Computed values

With rev-vdW-DF2, we obtain for the reaction ring-C6* → chain-C6* on Ru(10-15) (chain-C6: a chain of bare carbon atoms, ring-C6: a ring of bare carbon atoms) (remark: not checked against measurements) a ΔE_rxn (species adsorbed separately) of -1.55 eV.
With optB88-vdW//r²SCAN+rVV10, we obtain for the reaction Mo(CO)6 → Mo(CO)5* + CO* at a full inhibitor layer of benzotriazole (bound by benzotriazole → C6H5N3*; 2.0 per nm²) on bare Mo(110) (1.54 nm² cell) (remark: not checked against measurements; the inhibitors move aside, over an unknown barrier) an adsorbed-product state energy with respect to the isolated reactants of -1.65 eV.
Calculations on the reaction O-SiH(NMe2)2* + H2O → O-SiH(NMe2)(OH)* + HNMe2 (co-reactant's ligand exchange; following O-H* + SiH(NMe2)3 → O-SiH(NMe2)2* + HNMe2; the grafted Si is bonded to one O of the surface) on hydroxylated α-cristobalite SiO₂(101) with 4.9 single silanols per nm² (periodic surface cell, 1.63 nm²) with rev-vdW-DF2//r²SCAN+rVV10 (remark: not checked against measurements; other bonds change too; the by-product is still bonded) yield a reaction energy to the adsorbed product state, referenced to the separated reactants, before desorption of -0.32 eV and an E_des (product) of -0.03 eV.